Calculated properties

With RPBE//rev-vdW-DF2, we obtain for the reaction Ru(EtCp)2* → Ru(EtCp)* + (EtCp)* on Ru(10-15) (remark: this method puts whole depositions too far uphill) a surface reaction energy ΔE, each adsorbate in its own cell of -2.67 eV. Calculations on Pt_i in amorphous Pd78Cu6Si16 (initial guess: largest voids, structure relaxed, mean across sites) with r2SCAN meta-GGA (remark: not checked against measurements; a learned potential made the glass) yield a solution energy referenced to bulk Pt of 0.36 eV. Calculations on a near-interface O vacancy with incorporated NH in model 2 of the a-SiO2/a-InGaZnO4 stack (within non-crystalline InGaZnO4, 1.3 Å from interface no. 2) with r2SCAN meta-GGA (remark: one site in one model; the passivant doesn't stay bonded at the defect; this method missed its lab check) yield a relaxed O-H bond length, charge +4 of 1.006 angstrom, a harmonic O-H stretching-mode wavenumber (q = +4) of 2936 cm-1 and a harmonic O-D stretch wavenumber at charge state +4 of 2137 cm-1. With RPBE-D3//r2SCAN+rVV10, we obtain for HNEtMe adsorbed on Si(100)-(2×1), with one H on each dimer atom (not dissociated, surface concentration 0.85E14 cm-2) (remark: not checked against measurements) an adsorption energy, defined as E(adsorbate/surface) − E(surface) − E(free adsorbate) of -0.30 eV. Calculations on the gas-phase reaction AlH2(OtBu) → AlH2 + OtBu with PBE0-D3(BJ) yield an initial-state Al-O bond length for the ligand that is lost of 1.685 angstrom, a total Mayer-Wiberg bond order to the leaving ligand of 0.85, a relaxed stretching force constant of the bond being broken of 400 N/m, a net charge on the dissociating ligand in the undissociated reactant from Bader analysis of -0.84 e and an electronic bond dissociation energy without fragment relaxation of 481 kJ mol⁻¹. Calculations on an O atom (bonded to 2 In and 2 Zn; to 1 In and 2 Zn without the defect; 1.82 Å from the defect) at an O vacancy holding two H (charge +2; as one H on metal and a hydroxyl; the missing O was bonded to 1 In, 1 Ga and 2 Zn; nearest metals Ga at 1.8 Å, Zn at 2.1 Å, In at 2.3 Å, Zn at 2.5 Å and Zn at 3.3 Å) in amorphous InGaZnO4 (cooled at 270 K/ps) with r2SCAN meta-GGA (remark: such values missed their lab check; a learned potential made the glass; the sign means little, as η is near 1) yield a ¹⁷O quadrupolar coupling constant C_Q of -2.27 MHz and an asymmetry parameter η of the electric field gradient tensor of 0.96. Calculations on Cu_6 cluster on Ge(100)-(2×1) with H on both dimer atoms, one apiece (lowest-energy geometry found, no chemical reaction with the support) with rev-vdW-DF2 (remark: the same calculation in r2SCAN+rVV10 missed its lab check; an atom lies within the surface; includes the cost of raising sunken adatoms to the surface; a larger cell may hold a lower, longer shape; rests on an intact structure that is metastable against reacting with the surface) yield a cluster binding energy per atom vs. separated adatoms on the surface (positive = bound) of 0.79 eV and an E_(N−1) + E1 − EN (adsorbed clusters and isolated adatom) of 1.03 eV. With r2SCAN+rVV10, we obtain for isolated Cr atom on a suspended pristine 1T-HfSe2 monolayer (at its adsorption site) a Bader charge of Cr of 0.89 e, a site-projected moment of Cr (Hirshfeld scheme) of 4.03 μB, a total spin magnetic moment of 4 μB, a shortest Cr–Se distance d_min of 2.43 angstrom and a shortest Cr–Hf distance d_min of 3.23 angstrom. With DFT-LDA, we obtain for wurtzite AlN with Mg on 16.7% of the cation sites and V on 8.33% of the cation sites (stress-free, one quasi-random Al36Mg8V4N48 cell) (remark: not checked against measurements) a lattice parameter a of 3.137 angstrom and a unit-cell dimension along the c axis of 4.969 angstrom. With DD-RSH-CAM, we obtain for an Ag dopant on an In site in ZB InP (remark: may be too deep) an emission bandwidth at 300 K for electron capture by a center of charge -1 of 0.21 eV. Calculations on P42/nmc-phase HfO2 whose cation sites are 6.25% Y and whose O sites are 1.56% vacant, the vacancies compensating the dopant (polar-phase (001) in-plane lattice, ε∥ = -1%, this phase in its lowest-energy epitaxial orientation, single quasirandom Hf30Y2O63 supercell) with DFT (PBEsol) (remark: the same calculation in r2SCAN+rVV10 missed its lab check; functionals disagree widely) yield an average clamped static dielectric constant of 61.1, a strain-clamped static relative permittivity normal to the film, fourfold axis perpendicular to the film normal of 82.0, a lowest eigenvalue of the clamped static dielectric tensor of 20.6, an intermediate principal low-frequency dielectric constant at constant strain, ionic plus electronic of 54.7 and a highest principal component of the static clamped-strain permittivity of 108.0. Calculations on initially clean a-Al2O3 after O → 2 F exchange at 7.2 O sites per nm² (in-plane supercell area: 1.11 nm2) with rev-vdW-DF2//r2SCAN+rVV10 (remark: a rebuilt layer, which a real surface needn't reach; one patch of a glass that a learned potential made; the slab may be too thin) yield a shift of the vacuum level from the unmodified surface, relative to the potential deep in the slab of 1.02 eV. Calculations on an isolated neutral F–W atom pair (screened-to-unscreened ratio of the internuclear potential, for the lowest state found) with scalar-relativistic r2SCAN (remark: not checked against measurements; lacks spin-orbit coupling, which matters here) yield a screening function at r = 0.8 Å of 0.0137, a screening function at r = 0.9 Å of 0.00896, a screening function at r = 1 Å of 0.00578, a screening function at r = 1.1 Å of 0.00358, a screening function at r = 1.2 Å of 0.00205 and a screening function at r = 1.3 Å of 0.000984. With ωB97M-V/SMD//B3LYP-D4, we obtain for the second transition state in the aqueous cleavage of the Zn-O bond of Zn(OH)(H2O)2-OZn(OH)(H2O)2 (a cluster model of an oxide of In, Ga, Zn or Sn, such as IGZO or ITO) by HBr (3 further explicit waters, etchant at 1 mol/L, its parts already together, a path on which the metal first binds the new group; at this point: Zn-O forms and Zn-O breaks) a WBI of the Zn–O bond to the leaving group of 0.05, an IAO atomic charge at the Zn centre of 1.50 e, a leaving-oxygen IAO charge of -1.10 e and a bond order (Wiberg) of the nascent Zn–O bond of 0.12. Calculations on a Mg atom (bonded to 4 C, and to 4 Cu of the surface) of intact adsorbed MgCp2 on adsorbate-free Cu (111) facet (adsorbed at an areal density of 1.14/nm²) with r2SCAN ΔSCF on r2SCAN+rVV10 geometries (remark: its lab check passed, but had no case like this; partly dissociated, with a bond stretched by over 18%; its calibration, in a metal, may not carry over; at best metastable, as a reacted form is lower) yield a Mg 2p3/2 core-level binding energy (CLBE, Fermi-level reference, aligned to one measured peak) of 50.02 eV. Calculations on the gas-phase dissociative electron attachment e⁻ + Si(NMe2)3(OMe) → Si(NMe2)2(OMe)⁻ + NMe2 with B2GP-PLYP-D3(BJ)//ωB97X-D3(BJ) (remark: not checked against measurements) yield a 0 K thermochemical limit for the reaction of 3.29 eV.